Calculated properties

hexagonal Zr6PtSb2 (P-62m, hexagonal) | rev-vdW-DF2 | V/N: 21.8 Å^3/atom
orthorhombic YTeI (Pmmn, orthorhombic) | PET-OMAD-S+D3(BJ) (machine-learned potential) | E_form: -1.57 eV/atom
hexagonal La2Cu2GeSn (P-6m2, hexagonal) | HSE06 | B_0: 73 GPa
InNiF6 (R-3), -1.5% uniaxial strain along [0001] | N12 | magnetization M: 0.12 μB/atom
LiBa2AgSb2 (P-6m2) | PET-MAD-S 1.6 (machine-learned potential) | V/N: 31.8 Å^3/atom
orthorhombic SrCa2Se3 (Immm, orthorhombic) | PBEsol | V/N: 26.8 Å^3/atom
tetragonal Cu2GaAlTe4 (I-4, tetragonal) | r2SCAN | electron band mass: 0.23 m₀
triclinic TeSe3O (P1, triclinic) | PBEsol | minimum optical phonon frequency ω_min at the Γ point (imaginary modes negative): 35.85 cm⁻¹ | mean electronic dielectric constant ε_∞: 12.78 | n_∞ (orientational average): 3.575
rhombohedral Hg3ZnSTe3 (R3m, rhombohedral) | MACE-MPA-0 (machine-learned potential) | Voigt–Reuss–Hill shear modulus: 15.26 GPa | E_Hill: 40.46 GPa | elastic stiffness coefficient c11: 63.00 GPa | elastic stiffness coefficient c12: 28.40 GPa | elastic stiffness coefficient c13: 23.79 GPa | elastic stiffness coefficient c33: 70.59 GPa
SrIn2O4 (Pnma), +2.4% uniaxial strain along [001], other dimensions held | PBEsol | minimum optical phonon frequency ω_min at the Γ point (imaginary modes negative): 65.02 cm⁻¹ | mean electronic dielectric constant ε_∞: 4.742 | n_∞ (orientational average): 2.178
monoclinic Cu2CdSiSSe3 (Cm, monoclinic), +0.8% uniaxial strain along [100] | HSE06 (remark: without LO-TO splitting) | top zone-centre optical mode: 475 cm⁻¹
Ir5RhSi4 (C2/m), +3.6% biaxial strain in the (001) plane | PBEsol | minimum optical phonon frequency ω_min at the Γ point (imaginary modes negative): 60.50 cm⁻¹